α-quartz silicon dioxide (P3_221), complex of P substituting for Si and F substituting for O, charge -1, spin 1/2, about C1 symmetry, nucleus: O with 1 Si at 1.61 Å and 1 P at 1.62 Å, 1.62 Å from the atom with the most spin / HSE (remark: this charge is never the stable one) / ¹⁷O A_iso -4.73 MHz / ¹⁷O axial hyperfine parameter b with A∥ = a + 2b -3.69 MHz / quadrupolar coupling constant χ of oxygen-17 -7.35 MHz / EFG asymmetry parameter η 0.37 / net unpaired spin inside the atomic Voronoi polyhedron 0.026 electrons / s-orbital spin population in the atom's PAW sphere 0.001 electrons
a-InGaZnO4 model prepared by cooling at 3 K/ps, O atom (bonded to 1 In, 1 Ga and 2 Zn; 3.48 Å from the defect) at interstitial H (charge -1; as a hydroxyl; nearest metals Zn at 2.3 Å, Zn at 2.5 Å, In at 2.6 Å, In at 2.6 Å and Ga at 3.0 Å) / HSE06 on r²SCAN geometries (remark: such values missed their lab check; a learned potential made the glass; it may ionize in a larger cell; metals trap two of the electrons, and in HSE06 such forms are almost never as stable as charge +1) / NQCC C_Q for ¹⁷O -4.34 MHz